Simulation summary

compound, space group, experiment, method, result
CoFe₂V₃(PO₄)₆, P1, -, r²SCAN+U, local magnetic moment on Co 2.60 μB
ordered Hf₀.₅Zr₀.₅Co, P4/mmm, -, DFT-r2SCAN, local magnetic moment on Hf -0.20 μB; local magnetic moment on Zr -0.20 μB; local magnetic moment on Co 1.46 μB
hexagonal MnAs, -, "ordered moment = 2.7 μB (NiAs type, powder, for Mn, 293 K, magnetic form factor extrapolated to zero scattering vector, neutron diffraction), ordered moment = 0.23 μB (NiAs type, for As, antiparallel to Mn moment, ferromagnetic state, neutron diffraction)", DFT-r2SCAN, local magnetic moment on Mn 3.73 μB; local magnetic moment on As -0.17 μB
CoGe₂, Pnnm, -, DFT-r2SCAN, local magnetic moment on Co 0.99 μB